At the PBEsol at r2SCAN's lattice level, B$_\text{Si}$-Vac$_\text{C}$ in 3C-SiC (F$\bar{4}$3m) (3C polytype, charge +1, C3v symmetry, local vibrational mode: the only one, mostly of atoms other than the defect's B, 2-fold degenerate, in a phonon gap) (remark: its lab check passed, but had no case like this) shows a harmonic wavenumber of 687 cm-1.
According to HSE06, an O vacancy in amorphous In-Hf-Zn oxide (In:Hf:Zn = 3:1:2) (remark: a learned potential made the glass; probably too shallow; leaves out levels buried in the valence band; some of its traps are shallow in r2SCAN, and may ionise in a larger cell) has a standard deviation over sites of the filled Kohn-Sham defect level (charge 0) of 0.46 eV.
According to RPBE, tetragonal Al$_3$Nb (I4/mmm) (TiAl3-type (D022) structure, pulled in tension along [100] under a constant hydrostatic tension of 2 GPa, other stresses allowed to relax, stress and strain zeroed at the hydrostatic state) (remark: past the first instability in r2SCAN) has a true tensile stress (at 15% tensile strain) of 19.5 GPa, a true tensile stress (at 15.6% tensile strain) of 19.2 GPa, a true tensile stress (at 16.2% tensile strain) of 18.4 GPa and a true tensile stress (at 17.5% tensile strain) of 13.5 GPa.
According to RPBE//rev-vdW-DF2, N$_2$H$_4$* → NH$_2$NH* + H* on Mo(321) precovered with 9.0 CO/nm² (slab area 1.11 × 10⁻¹⁴ cm² per cell) (remark: the layer has a lower arrangement that the search missed; counts from the reactant's rearranged layer; the search may have missed a lower arrangement of the layer; any barrier to entering the layer is left out) has an energy of the transition state relative to the gas-phase reactant of 0.04 eV.
According to r2SCAN+rVV10, a Si atom (in Cl2Si; bonded to 2 Cl, and to 3 N of the surface) of the adsorbed product of the step SiCl3* → SiCl2* + Cl* (earlier: Si2Cl6 dissociates at its bond to SiCl3; SiCl3 = trichlorosilyl) on bare β-Si3N4(0001) (coverage 0.67 per nm²) (remark: the surface is metastable, as it has a lower form; the product may have lower forms) has a shortest bond length Si-Cl of 2.00 Å, a longest bond length Si-Cl of 2.31 Å, a shortest bond length Si-N (to the surface) of 1.84 Å, a longest bond length Si-N (to the surface) of 1.99 Å and a height above the adsorbate-free surface's top heavy atom of 0.3 Å.
According to r2SCAN, diffusion of the interstitial B along the Σ5 (210)[001] symmetric tilt grain boundary in CsCl-type RuAl (remark: not checked against measurements) has a migration barrier (along [001]) of 0.78 eV, a migration barrier (along [1-20]) of 2.62 eV, a migration barrier in the easiest direction minus the bulk's of -0.60 eV and a migration barrier in the easiest direction minus the bulk's, plus the segregation energy of -1.80 eV.
At the HSE06 level, N$_\text{O}$-Vac$_\text{Mg}$ in MgO (charge +1, spin 1, about Cs symmetry, nucleus: O with 5 Mg at 1.98 to 2.07 Å, 2.54 Å from the atom with the most spin, mean of 2 alike) shows an isotropic ¹⁷O hyperfine coupling a of -8.93 MHz, an axial ¹⁷O hyperfine coupling b (A∥ = a + 2b) of -4.74 MHz, a quadrupole coupling eQVzz/h of ¹⁷O of 1.18 MHz, a field-gradient asymmetry η of 0.22, a net spin on the atom (in its Voronoi cell) of 0.052 electrons and a net s spin on the atom (in its PAW sphere) of 0.003 electrons.
At the r2SCAN on HSE06 geometries level, Al$_\text{Ge}$-Si$_\text{Ge}$ in rutile GeO$_2$ (P4$_2$/mnm) (charge 0, spin 1/2, about Cs symmetry, nucleus: Ge with 6 O at 1.83 to 2.02 Å, 2.02 Å from the atom with the most spin) shows a quadrupole coupling eQVzz/h of ⁷³Ge of 21.6 MHz and a net spin on the atom (in its Voronoi cell) of -0.007 electrons.
According to r2SCAN+rVV10, a free-standing (0001) film of 7 cation layers cut from wurtzite (P63mc) AlN (2×2 cell, with 3 × (OH⁻ added on the positive face and H⁺ added on the negative face), doped with 1 Ga for Al per 33 Å² cell, dopants in the outermost cation layer at the polarization's positive face) (remark: this method missed its lab check) has a segregation energy from the film's middle (negative if favorable) of 0.040 eV per Ga.
At the r2SCAN+rVV10 level, anatase TiO$_2$:Y,W (2 Y and 1 W at Ti sites, 16-formula-unit cell) (most stable configuration found, fully relaxed cell, P1 symmetry, ideal anatase axes with a ≤ b) (remark: not checked against measurements; includes local shifts around the defects) shows a mean polar displacement of Ti along a of 0.021 Å, a mean polar displacement of Ti along b of 0.013 Å and a mean polar displacement of Ti along c of 0.002 Å.
According to optB86b-vdW on r2SCAN geometries, Y$_\text{Si}$ in hexagonal Ti$_3$SiC$_2$ (P6$_3$/mmc) (remark: not checked against measurements) has a solution energy (against bulk Y and bulk Si) of 2.03 eV.
At the r2SCAN+rVV10 level, the ligand transfer F* + Sn(acac)2 → acac* + SnF(acac), which hands acac to a top Al atom (originally bonded to 2 O and 2 F) on fluorinated α-Al2O3(0001), with 10.2 F per nm² (1.37 nm² cell) (remark: the saddle covers only part of the step; the saddle may be that of another motion; the starting site has a lower form) shows a O-Al distance at the transition state (a bond that the reaction forms) of 3.15 Å, a Sn-F distance at the transition state (a bond that the reaction forms) of 2.77 Å, a Sn-O distance at the transition state (a bond that the reaction breaks, shorter of two) of 2.21 Å, a Sn-O distance at the transition state (a bond that the reaction breaks, longer of two) of 2.28 Å, a F-Al distance at the transition state (a bond that the reaction breaks) of 1.63 Å and a lower bound on the transition state's imaginary frequency of 30 cm-1.